DFT results

Q: What does HSE give for trigonal K3AcU2O9 (P-3m1)?
A: The calculated minimum direct band gap is 3.74 eV, the calculated energy gap including spin-orbit interaction is 3.02 eV and the calculated smallest direct gap including spin–orbit coupling (SOC) is 3.03 eV.

Q: What does HSE give for orthorhombic Tl3PaS4 (Cmmm)?
A: The calculated minimum direct band gap is 1.56 eV, the calculated energy gap including spin-orbit interaction is 0.88 eV and the calculated smallest direct gap including spin–orbit coupling (SOC) is 1.26 eV.

Task: estimate the HSE result for C12H12CuN2O8 (P-1).
Answer: calculated minimum direct band gap 4.16 eV

Task: estimate the HSE result for tetragonal CsI2 (I4/mmm).
Answer: calculated minimum direct band gap 2.14 eV, calculated energy gap including spin-orbit interaction 1.96 eV and calculated smallest direct gap including spin–orbit coupling (SOC) 1.96 eV

Task: estimate the HSE result for orthorhombic RbBiF4 (Pmmn).
Answer: calculated minimum direct band gap 6.63 eV, calculated energy gap including spin-orbit interaction 5.74 eV and calculated smallest direct gap including spin–orbit coupling (SOC) 5.86 eV

Task: estimate the HSE result for monoclinic Ra2UO2(PO4)2 (C2/m).
Answer: calculated minimum direct band gap 4.22 eV, calculated energy gap including spin-orbit interaction 4.04 eV and calculated smallest direct gap including spin–orbit coupling (SOC) 4.08 eV

Task: estimate the HSE result for trigonal BaPaTaO6 (P-31c).
Answer: calculated minimum direct band gap 5.40 eV, calculated energy gap including spin-orbit interaction 5.03 eV and calculated smallest direct gap including spin–orbit coupling (SOC) 5.06 eV

Q: What does HSE give for orthorhombic MnSn2Te3 (Pnma)?
A: The calculated minimum direct band gap is 0.89 eV and the calculated energy gap including spin-orbit interaction is 0.81 eV.

Q: What does HSE give for cubic NaLi3TiS4 (P-43m)?
A: The calculated minimum direct band gap is 4.00 eV and the calculated energy gap including spin-orbit interaction is 3.74 eV.

Q: What does HSE give for trigonal RbBiOsO6 (P312)?
A: The calculated minimum direct band gap is 1.36 eV, the calculated energy gap including spin-orbit interaction is 0.96 eV and the calculated smallest direct gap including spin–orbit coupling (SOC) is 1.16 eV.

Task: estimate the HSE result for tetragonal TlVCl2F (P4/mmm).
Answer: calculated minimum direct band gap 2.46 eV and calculated energy gap including spin-orbit interaction 2.12 eV

Q: What does GW (G₀W₀@r2SCAN) give for rhombohedral ScCr2VO6 (R3)?
A: The calculated minimum direct band gap is 1.74 eV, the calculated energy gap including spin-orbit interaction is 1.74 eV, the energy separation between the spin-up and spin-down valence band maxima is 1.12 eV, the CBM splitting between the two spin channels is 0.78 eV, the quasiparticle weight at the valence band maximum is 0.68 and the quasiparticle weight at the conduction band minimum is 0.66.